Relaxed structures from a DFT study of SiH3(NMe2) adsorbed on fluorinated bixbyite In2O3(111), with 10.1 F per nm²

They can include metastable forms and reference structures, such as a clean host or a free molecule. Learned potentials proposed many of the starting structures, and made any amorphous part.

A slab (C2F18H9In48NO63Si), relaxed in r2SCAN+rVV10 with the first 40 atoms held:
142
Lattice="14.3236 0 0 -7.1618 12.4046 0 0 0 30" pbc="T T F"
O -0.072 6.263 5
O 1.769 9.211 5
O -1.705 9.331 5
O 3.417 6.011 5.369
O -3.668 6.436 5.37
O 0.243 12.359 5.369
O 10.505 0.03 5.508
O 8.788 2.981 5.468
O 1.933 3.287 5.507
O 5.347 3.3 5.468
O 7.343 6.12 5.468
O 9.039 9.083 5.508
In -0.003 8.268 5.784
In 6.966 1.944 5.857
In 9.152 5.06 5.857
In 5.36 5.396 5.857
In -1.804 5.543 5.966
In 3.259 8.071 5.965
In -1.462 11.191 5.966
In 10.611 2.016 6.104
In 3.6 2.203 6.105
In 1.517 5.307 6.093
In 7.268 8.181 6.105
In -3.327 8.433 6.094
In 1.802 11.065 6.093
In 0.326 2.225 6.333
In -5.4 11.005 6.333
In 5.066 11.575 6.333
O 1.904 0.682 6.372
O 12.775 1.308 6.37
O 6.798 10.41 6.373
O 5.116 0.781 6.595
O 11.085 4.04 6.595
O 5.277 7.579 6.595
O -0.346 4.232 6.854
O 3.665 9.989 6.854
O -3.326 10.585 6.854
O 1.596 7.308 7.069
O -1.633 7.364 7.07
O 0.03 10.133 7.069
O 7.233 2.211 7.918
O 5.415 5.05 7.939
O 8.791 5.145 7.922
O 10.563 1.824 8.216
O 3.43 2.376 8.221
O 7.462 8.166 8.234
O 1.982 11.625 8.337
O 1.895 4.912 8.378
O -3.936 8.277 8.353
O 0.32 1.998 8.515
O -5.606 11.141 8.488
O 5.315 11.674 8.461
In 5.351 1.293 8.734
In 12.586 1.348 8.782
In 10.52 4.028 8.764
In 5.609 7.083 8.803
In 6.866 10.188 8.819
In 2.063 0.836 8.864
In 7.148 4.082 8.945
In 0.033 4.165 9.035
In -3.582 10.276 8.975
In 3.559 10.326 8.967
In 8.735 1.162 9.092
In 8.919 6.93 9.147
In 1.755 6.999 9.115
In -2.08 7.38 9.116
In 0.254 10.499 9.135
In 3.749 4.3 9.163
O 5.186 9.046 9.52
O -3.219 12.313 9.483
O -1.915 3.406 9.579
O -0.289 6.301 9.583
O -1.579 9.471 9.556
O 6.851 0.126 9.653
O 3.791 6.483 9.728
O 1.817 9.064 9.71
O 10.78 5.904 9.761
O 5.449 3.108 9.896
O 8.907 3.232 9.938
O 7.071 5.888 9.982
O 12.753 0.914 10.864
O 7.197 10.436 10.941
O 1.837 0.824 10.986
O 3.721 10.785 11.028
O -3.811 10.147 11.141
O 9.088 0.828 11.155
O 8.809 7.523 11.196
O 0.201 4.057 11.289
O 3.233 4.207 11.269
F 1.679 6.593 11.315
O -2.06 7.464 11.457
O 0.181 10.597 11.494
F 5.799 7.391 11.614
In -1.569 2.931 11.706
In -1.67 9.473 11.727
In -3.602 12.223 11.678
In -0.384 6.2 11.754
In 5.337 9.498 11.758
In -7.054 12.394 11.789
In 7.147 0.233 11.853
In 4.917 3.085 11.947
In 3.774 6.408 11.897
In 2 9.587 11.9
O 5.224 1.035 12.01
F 7.033 3.512 12.035
In 10.517 6.438 11.954
In 10.918 0.179 12.064
In 9.128 2.891 12.062
In 7.392 5.925 12.084
In 8.785 9.361 12.177
F -2.174 4.962 12.344
O 9.242 4.927 12.421
O 3.597 8.424 12.446
F 0.189 8.257 12.525
O 11.039 2.201 12.627
F 5.35 5.124 12.647
In 1.707 3.834 12.82
F -0.029 1.848 12.905
F 5.544 11.611 12.947
F -2.164 11.007 13.012
F -5.413 11.423 13.002
F 6.946 9.259 13.191
F 2.398 11.298 13.214
F 7.93 1.525 13.338
F 3.335 2.517 13.299
F -4.046 8.231 13.257
F 0.274 5.441 13.544
F 2.868 5.499 13.546
F 7.466 6.666 13.9
H -1.424 3.453 14.372
H 0.74 1.253 14.91
H 2.462 1.627 15.112
N 1.203 3.329 15.052
C 1.454 1.901 15.411
Si -0.502 3.758 15.484
H 3.151 3.897 15.666
H 1.97 5.216 15.666
C 2.118 4.164 15.887
H -0.581 5.159 15.927
H 1.35 1.773 16.491
H -0.832 2.865 16.623
H 1.926 3.974 16.949

A slab (C2F18H9In48NO63Si), relaxed in r2SCAN+rVV10 with the first 40 atoms held:
142
Lattice="14.3236 0 0 -7.1618 12.4046 0 0 0 30" pbc="T T F"
O -0.072 6.263 5
O 1.769 9.211 5
O -1.705 9.331 5
O 3.417 6.011 5.369
O -3.668 6.436 5.37
O 0.243 12.359 5.369
O 10.505 0.03 5.508
O 8.788 2.981 5.468
O 1.933 3.287 5.507
O 5.347 3.3 5.468
O 7.343 6.12 5.468
O 9.039 9.083 5.508
In -0.003 8.268 5.784
In 6.966 1.944 5.857
In 9.152 5.06 5.857
In 5.36 5.396 5.857
In -1.804 5.543 5.966
In 3.259 8.071 5.965
In -1.462 11.191 5.966
In 10.611 2.016 6.104
In 3.6 2.203 6.105
In 1.517 5.307 6.093
In 7.268 8.181 6.105
In -3.327 8.433 6.094
In 1.802 11.065 6.093
In 0.326 2.225 6.333
In -5.4 11.005 6.333
In 5.066 11.575 6.333
O 1.904 0.682 6.372
O 12.775 1.308 6.37
O 6.798 10.41 6.373
O 5.116 0.781 6.595
O 11.085 4.04 6.595
O 5.277 7.579 6.595
O -0.346 4.232 6.854
O 3.665 9.989 6.854
O -3.326 10.585 6.854
O 1.596 7.308 7.069
O -1.633 7.364 7.07
O 0.03 10.133 7.069
O 7.229 2.22 7.915
O 5.412 5.049 7.948
O 8.8 5.151 7.913
O 10.54 1.816 8.204
O 3.449 2.378 8.222
O 7.468 8.182 8.224
O 1.981 11.61 8.337
O 1.916 4.889 8.41
O -3.915 8.303 8.356
O 0.298 2.003 8.495
O -5.615 11.153 8.489
O 5.309 11.678 8.46
In 2.046 0.847 8.81
In 5.349 1.305 8.78
In 12.565 1.349 8.766
In 10.5 4.041 8.752
In 5.613 7.08 8.81
In 6.851 10.183 8.792
In 7.148 4.088 8.953
In -0.004 4.184 9.003
In -3.583 10.306 8.99
In 3.548 10.32 8.964
In 8.72 1.159 9.069
In 1.77 6.963 9.126
In 8.947 6.952 9.118
In -2.047 7.39 9.133
In 0.254 10.478 9.133
In 3.793 4.26 9.22
O -1.961 3.396 9.539
O 5.163 9.045 9.492
O -3.282 12.361 9.54
O 6.855 0.1 9.617
O -0.266 6.298 9.639
O -1.596 9.485 9.563
O 1.822 9.028 9.718
O 10.803 5.925 9.751
O 3.812 6.43 9.782
O 8.908 3.246 9.944
O 7.128 5.932 9.928
O 5.515 3.103 9.964
O 12.696 0.915 10.865
O 1.678 0.977 10.937
O 7.176 10.436 10.909
O 3.699 10.783 11.028
O 9.092 0.843 11.126
O 0.127 3.946 11.184
O 8.859 7.558 11.174
O -3.822 10.209 11.159
O 3.261 3.898 11.285
F 1.751 6.431 11.345
O -1.995 7.472 11.493
O 0.168 10.584 11.479
F 5.872 7.506 11.554
In -1.67 2.94 11.669
In -1.689 9.493 11.741
In 7.193 0.213 11.837
In -0.315 6.156 11.844
In 5.331 9.532 11.758
In -3.624 12.288 11.751
In 7.182 12.352 11.775
O 5.307 1.004 11.947
In 3.788 6.486 11.923
In 10.571 6.467 11.946
In 1.986 9.579 11.902
In 7.46 5.992 12.011
In 10.873 0.177 12.073
In 1.666 2.882 12.099
In 9.139 2.923 12.061
In 5.027 3.047 12.128
F 7.112 3.562 12.143
F 5.41 5.212 12.15
In 8.792 9.379 12.17
F -2.176 4.938 12.307
O 9.281 4.975 12.412
F 0.31 8.248 12.486
O 3.61 8.457 12.486
O 11.01 2.193 12.663
F -5.479 11.459 12.924
F 5.491 11.587 12.948
F -0.081 1.803 12.954
F -2.179 11.005 13.049
F 2.996 1.515 13.085
F 6.97 9.319 13.195
F 2.335 11.313 13.198
F 7.98 1.51 13.34
F -4.037 8.263 13.251
F 0.213 5.481 13.617
F 3.344 5.475 13.718
H 1.938 3.763 13.807
F 7.345 6.676 13.852
N 4.773 3.378 14.395
H 5.59 5.361 14.536
H 6.78 4.056 14.597
H 4.408 1.302 14.735
H 6.118 1.794 14.787
Si 3.088 3.959 14.848
C 5.78 4.361 14.904
C 5.098 2.075 15.053
H 2.645 2.729 15.581
H 3.038 4.982 15.911
H 5.749 4.377 15.997
H 5.036 2.183 16.138

A slab (C2F18H9In48NO63Si), relaxed in r2SCAN+rVV10 with the first 40 atoms held:
142
Lattice="14.3236 0 0 -7.1618 12.4046 0 0 0 30" pbc="T T F"
O -0.072 6.263 5
O 1.769 9.211 5
O -1.705 9.331 5
O 3.417 6.011 5.369
O -3.668 6.436 5.37
O 0.243 12.359 5.369
O 10.505 0.03 5.508
O 8.788 2.981 5.468
O 1.933 3.287 5.507
O 5.347 3.3 5.468
O 7.343 6.12 5.468
O 9.039 9.083 5.508
In -0.003 8.268 5.784
In 6.966 1.944 5.857
In 9.152 5.06 5.857
In 5.36 5.396 5.857
In -1.804 5.543 5.966
In 3.259 8.071 5.965
In -1.462 11.191 5.966
In 10.611 2.016 6.104
In 3.6 2.203 6.105
In 1.517 5.307 6.093
In 7.268 8.181 6.105
In -3.327 8.433 6.094
In 1.802 11.065 6.093
In 0.326 2.225 6.333
In -5.4 11.005 6.333
In 5.066 11.575 6.333
O 1.904 0.682 6.372
O 12.775 1.308 6.37
O 6.798 10.41 6.373
O 5.116 0.781 6.595
O 11.085 4.04 6.595
O 5.277 7.579 6.595
O -0.346 4.232 6.854
O 3.665 9.989 6.854
O -3.326 10.585 6.854
O 1.596 7.308 7.069
O -1.633 7.364 7.07
O 0.03 10.133 7.069
O 7.23 2.208 7.924
O 5.426 5.045 7.947
O 8.794 5.147 7.924
O 10.552 1.812 8.208
O 3.444 2.38 8.221
O 7.463 8.175 8.234
O 1.979 11.604 8.345
O 1.923 4.902 8.389
O -3.929 8.289 8.359
O 0.307 2.002 8.497
O -5.609 11.138 8.482
O 5.31 11.679 8.466
In 2.053 0.84 8.833
In 5.35 1.312 8.771
In 12.58 1.351 8.777
In 10.508 4.04 8.753
In 5.614 7.083 8.808
In 6.864 10.194 8.824
In 7.138 4.073 8.979
In 0.012 4.188 8.984
In -3.587 10.296 8.977
In 3.559 10.322 8.972
In 8.732 1.15 9.076
In 8.928 6.94 9.14
In 1.772 6.978 9.115
In -2.068 7.392 9.12
In 0.252 10.469 9.136
In 3.794 4.269 9.196
O -1.948 3.405 9.546
O 5.181 9.051 9.512
O -3.236 12.335 9.492
O 6.851 0.093 9.64
O -0.282 6.331 9.595
O -1.597 9.478 9.567
O 1.819 9.043 9.73
O 10.794 5.922 9.772
O 3.807 6.467 9.754
O 8.914 3.231 9.934
O 5.488 3.091 9.986
O 7.098 5.906 9.971
O 1.77 0.837 10.933
O 12.746 0.936 10.881
O 7.179 10.465 10.951
O 3.721 10.777 11.045
O 9.087 0.82 11.137
O 0.152 4.046 11.128
O -3.828 10.199 11.146
O 8.829 7.553 11.195
O 3.335 4.12 11.279
F 1.704 6.439 11.307
O -2.017 7.479 11.515
O 0.151 10.554 11.528
F 5.839 7.442 11.578
In -1.605 2.955 11.673
In -1.74 9.508 11.738
In -3.652 12.304 11.692
In 0.089 0.029 11.82
In 7.142 0.208 11.811
In -0.357 6.181 11.789
In 5.338 9.506 11.759
In 3.779 6.402 11.913
In 1.993 9.566 11.917
O 5.231 1.024 12
In 9.138 2.913 12.036
In 10.54 6.469 11.957
In 10.903 0.182 12.07
F 7.083 3.582 12.057
In 7.428 5.97 12.062
In 4.969 3.08 12.206
In 8.776 9.4 12.167
F -2.149 4.965 12.352
O 9.273 4.956 12.419
In 1.676 3.701 12.513
F 0.311 8.158 12.549
O 3.602 8.405 12.46
O 11.028 2.211 12.626
F 5.389 5.239 12.616
F 0.036 2.03 12.914
F -2.204 11.024 13.049
F -5.432 11.472 12.996
F 5.545 11.659 12.97
F 2.923 2.158 13.102
F -4.038 8.283 13.246
F 6.951 9.274 13.201
F 2.383 11.292 13.214
F 7.941 1.5 13.301
F 0.301 5.081 13.466
F 2.845 5.298 13.475
F 7.447 6.641 13.917
H 5.962 1.12 14.513
N 5.217 3.107 14.582
H 7.337 3.104 14.562
H 6.612 4.733 14.681
H 4.218 1.242 14.815
C 5.189 1.681 15.031
C 6.533 3.693 14.994
H 2.639 3.553 15.292
H 4.265 5.44 15.506
Si 4.015 3.995 15.601
H 5.38 1.625 16.107
H 6.63 3.646 16.086
H 4.328 3.537 16.98

A slab (C2F18H9In48NO63Si), relaxed in r2SCAN+rVV10 with the first 40 atoms held:
142
Lattice="14.3236 0 0 -7.1618 12.4046 0 0 0 30" pbc="T T F"
O -0.072 6.263 5
O 1.769 9.211 5
O -1.705 9.331 5
O 3.417 6.011 5.369
O -3.668 6.436 5.37
O 0.243 12.359 5.369
O 10.505 0.03 5.508
O 8.788 2.981 5.468
O 1.933 3.287 5.507
O 5.347 3.3 5.468
O 7.343 6.12 5.468
O 9.039 9.083 5.508
In -0.003 8.268 5.784
In 6.966 1.944 5.857
In 9.152 5.06 5.857
In 5.36 5.396 5.857
In -1.804 5.543 5.966
In 3.259 8.071 5.965
In -1.462 11.191 5.966
In 10.611 2.016 6.104
In 3.6 2.203 6.105
In 1.517 5.307 6.093
In 7.268 8.181 6.105
In -3.327 8.433 6.094
In 1.802 11.065 6.093
In 0.326 2.225 6.333
In -5.4 11.005 6.333
In 5.066 11.575 6.333
O 1.904 0.682 6.372
O 12.775 1.308 6.37
O 6.798 10.41 6.373
O 5.116 0.781 6.595
O 11.085 4.04 6.595
O 5.277 7.579 6.595
O -0.346 4.232 6.854
O 3.665 9.989 6.854
O -3.326 10.585 6.854
O 1.596 7.308 7.069
O -1.633 7.364 7.07
O 0.03 10.133 7.069
O 7.231 2.211 7.919
O 5.415 5.048 7.939
O 8.79 5.144 7.922
O 10.564 1.823 8.217
O 3.428 2.376 8.222
O 7.462 8.165 8.235
O 1.981 11.627 8.338
O 1.896 4.913 8.378
O -3.937 8.276 8.354
O 0.32 1.999 8.515
O -5.605 11.139 8.487
O 5.315 11.674 8.461
In 5.349 1.294 8.734
In 12.588 1.347 8.781
In 10.518 4.027 8.762
In 5.608 7.082 8.801
In 6.866 10.188 8.821
In 2.062 0.833 8.864
In 7.145 4.08 8.947
In 0.034 4.168 9.032
In -3.582 10.276 8.976
In 3.559 10.327 8.967
In 8.736 1.163 9.094
In 8.919 6.927 9.147
In 1.757 7.002 9.114
In -2.083 7.38 9.114
In 0.254 10.503 9.135
In 3.747 4.3 9.166
O 5.185 9.045 9.519
O -3.217 12.314 9.487
O -1.914 3.407 9.575
O -0.289 6.304 9.577
O -1.576 9.471 9.554
O 6.851 0.131 9.657
O 3.791 6.484 9.726
O 1.818 9.068 9.71
O 10.781 5.899 9.763
O 5.443 3.107 9.9
O 8.907 3.232 9.94
O 7.07 5.885 9.982
O 12.757 0.916 10.866
O 7.192 10.437 10.942
O 1.832 0.81 10.983
O 3.724 10.788 11.029
O -3.808 10.142 11.138
O 9.092 0.83 11.159
O 8.809 7.514 11.196
O 0.197 4.066 11.286
O 3.229 4.217 11.278
F 1.679 6.601 11.312
O -2.066 7.463 11.453
O 0.182 10.605 11.493
F 5.796 7.385 11.615
In -1.569 2.934 11.694
In -0.389 6.207 11.744
In -1.67 9.474 11.724
In -3.604 12.221 11.682
In 5.337 9.495 11.756
In -7.054 12.396 11.802
In 7.146 0.239 11.855
In 3.775 6.407 11.896
In 2 9.591 11.899
O 5.22 1.037 12.023
In 4.902 3.081 11.95
F 7.029 3.496 12.033
In 10.518 6.43 11.959
In 10.922 0.18 12.068
In 9.13 2.888 12.066
In 7.39 5.917 12.084
In 8.783 9.352 12.17
O 9.24 4.921 12.423
F -2.167 4.954 12.377
O 3.597 8.425 12.443
F 0.182 8.268 12.516
O 11.049 2.204 12.634
F 5.352 5.115 12.65
In 1.684 3.864 12.838
F -0.016 1.872 12.906
F -2.167 11.006 13.012
F -5.411 11.397 12.99
F 5.549 11.621 12.955
F 6.943 9.252 13.188
F 2.404 11.297 13.217
F 7.938 1.52 13.345
F 3.26 2.466 13.259
F -4.048 8.223 13.257
F 0.286 5.483 13.527
F 2.885 5.502 13.556
F 7.465 6.661 13.899
H 1.702 0.729 14.728
H -0.606 2.379 14.984
H -0.68 4.156 15.018
N 1.285 3.358 15.096
C -0.173 3.278 15.415
Si 2.064 1.825 15.642
H 1.376 5.403 15.648
H 2.927 4.56 15.727
H 3.516 2.027 15.787
C 1.861 4.467 15.916
H -0.308 3.253 16.5
H 1.473 1.572 16.982
H 1.69 4.261 16.979

A slab (C2F18H9In48NO63Si), relaxed in r2SCAN+rVV10 with the first 40 atoms held:
142
Lattice="14.3236 0 0 -7.1618 12.4046 0 0 0 30" pbc="T T F"
O -0.072 6.263 5
O 1.769 9.211 5
O -1.705 9.331 5
O 3.417 6.011 5.369
O -3.668 6.436 5.37
O 0.243 12.359 5.369
O 10.505 0.03 5.508
O 8.788 2.981 5.468
O 1.933 3.287 5.507
O 5.347 3.3 5.468
O 7.343 6.12 5.468
O 9.039 9.083 5.508
In -0.003 8.268 5.784
In 6.966 1.944 5.857
In 9.152 5.06 5.857
In 5.36 5.396 5.857
In -1.804 5.543 5.966
In 3.259 8.071 5.965
In -1.462 11.191 5.966
In 10.611 2.016 6.104
In 3.6 2.203 6.105
In 1.517 5.307 6.093
In 7.268 8.181 6.105
In -3.327 8.433 6.094
In 1.802 11.065 6.093
In 0.326 2.225 6.333
In -5.4 11.005 6.333
In 5.066 11.575 6.333
O 1.904 0.682 6.372
O 12.775 1.308 6.37
O 6.798 10.41 6.373
O 5.116 0.781 6.595
O 11.085 4.04 6.595
O 5.277 7.579 6.595
O -0.346 4.232 6.854
O 3.665 9.989 6.854
O -3.326 10.585 6.854
O 1.596 7.308 7.069
O -1.633 7.364 7.07
O 0.03 10.133 7.069
O 7.246 2.199 7.932
O 5.447 5.071 7.949
O 8.747 5.117 7.918
O 10.532 1.803 8.215
O 3.441 2.392 8.214
O 7.491 8.139 8.272
O 1.899 4.918 8.364
O -3.961 8.307 8.374
O 1.975 11.608 8.355
O 0.317 1.992 8.494
O -5.613 11.154 8.484
O 5.311 11.664 8.466
In 5.351 1.303 8.734
In 10.517 4.013 8.739
In 2.055 0.851 8.847
In 12.585 1.334 8.769
In 5.629 7.091 8.804
In 6.877 10.182 8.813
In 7.165 4.083 8.957
In -0.002 4.186 8.984
In -3.58 10.294 8.971
In 3.557 10.311 8.967
In 8.725 1.142 9.111
In 3.77 4.319 9.117
In 1.737 6.987 9.123
In -2.118 7.367 9.13
In 0.252 10.474 9.133
In 8.995 6.896 9.238
O -1.929 3.351 9.521
O 5.2 9.047 9.533
O -1.589 9.477 9.545
O -3.235 12.341 9.48
O 10.814 5.863 9.608
O -0.306 6.327 9.589
O 6.827 0.107 9.662
O 3.799 6.498 9.736
O 1.828 9.045 9.717
O 5.47 3.119 9.897
O 8.923 3.252 10.007
O 7.135 5.908 10.022
O 12.767 0.909 10.879
O 7.193 10.461 10.946
O 1.814 0.891 10.97
O 3.718 10.767 11.035
O 0.164 4.04 11.122
O -3.846 10.189 11.122
O 9.05 0.777 11.179
O 3.289 4.219 11.208
F 1.635 6.489 11.326
O 8.982 7.397 11.431
O -2.163 7.477 11.478
O 0.186 10.555 11.482
In -1.597 2.933 11.649
F 5.811 7.381 11.652
In -1.692 9.458 11.701
In -3.642 12.258 11.668
In 0.114 0.051 11.824
In 7.061 0.175 11.843
In -0.493 6.171 11.759
In 5.317 9.496 11.75
In 3.728 6.384 11.912
In 1.987 9.557 11.906
O 5.171 1.082 12.014
In 4.913 3.108 11.959
F 7.037 3.607 11.998
In 10.914 0.151 12.077
In 9.1 2.796 12.072
F -2.261 4.885 12.129
In 7.387 5.955 12.091
In 8.727 9.424 12.133
O 3.585 8.393 12.447
In 1.662 3.795 12.545
F 0.182 8.19 12.512
O 11.029 2.173 12.61
F 5.346 5.157 12.72
In -3.781 6.713 12.745
F 0.072 2.045 12.921
F -2.074 11.083 12.915
O 9.135 4.792 12.952
F -5.452 11.508 12.986
F 5.561 11.64 12.959
F 6.888 9.235 13.178
F 2.413 11.259 13.229
F 7.775 1.515 13.296
F 3.136 2.521 13.255
F 0.184 5.114 13.447
F 2.777 5.364 13.504
F -4.179 8.789 13.497
F 7.75 6.745 13.896
H -2.817 6.502 14.143
Si 8.783 4.465 14.609
H 9.32 3.077 14.694
H 7.318 4.447 14.777
H 11.24 4.021 15.759
N 9.591 5.325 15.815
H -2.675 5.721 16.039
H 9.734 7.405 16.132
H 8.091 6.755 16.166
C 10.915 4.934 16.259
C 9.122 6.55 16.444
H 10.918 4.759 17.34
H 9.194 6.455 17.532
